Computed values

With r2SCAN, we obtain for an epsilon-Ni$_3$N(11-21) slab (remark: on (11−21), with the saddle 1.05 eV below the gas) a barrier to splitting gaseous H2S in r2SCAN of 0.00 eV.
Calculations on the (001) surface of Pd30Rh6Te23 (P1) with r2SCAN (remark: on the Pd3RhTe4 side of (001), with the saddle 0.40 eV below the gas) yield a barrier to splitting gaseous H2S in r2SCAN of 0.00 eV.
Calculations on a Co$_2$NiSn$_3$(0001) slab (P6/mmm) with r2SCAN (remark: on the Ni3Sn side of (0001), with the saddle 0.08 eV below the gas) yield a barrier to splitting gaseous H2S in r2SCAN of 0.00 eV.
With r2SCAN, we obtain for the (01-12) surface of Pd20Te7 (R-3) (remark: on (01−12), with the saddle 0.72 eV below the gas) a barrier to splitting gaseous H2S in r2SCAN of 0.00 eV.
Calculations on the (112) surface of Co5Ni2 (C2/m) with r2SCAN (remark: on (112), with the saddle 0.55 eV below the gas) yield a barrier to splitting gaseous H2S in r2SCAN of 0.00 eV.
With r2SCAN, we obtain for a Mg$_5$RhPd$_5$Bi(001) slab (P4/nmm) (remark: on (001), S nearest to Bi, H to Rh) a barrier to splitting gaseous H2S in r2SCAN of 0.45 eV, a barrier to splitting adsorbed H2S in r2SCAN of 0.61 eV and a transition-state energy for splitting H2S in r2SCAN of 0.45 eV.
With r2SCAN, we obtain for the (010) surface of Pd2AuAs6 (Pca21) (remark: on (010), S next to Au, H to As) a barrier to splitting gaseous H2S in r2SCAN of 0.33 eV, a barrier to splitting adsorbed H2S in r2SCAN of 0.47 eV, a transition-state energy for splitting H2S in r2SCAN of 0.33 eV and an energy of H2S's fragments side by side in r2SCAN of 0.18 eV.
Calculations on a Mg$_5$RhPd$_5$Pb(001) slab (P4/mmm) with r2SCAN (remark: on (001), S nearest to Pb, H to Rh) yield a barrier to splitting gaseous H2S in r2SCAN of 0.36 eV, a barrier to splitting adsorbed H2S in r2SCAN of 0.52 eV and a transition-state energy for splitting H2S in r2SCAN of 0.36 eV.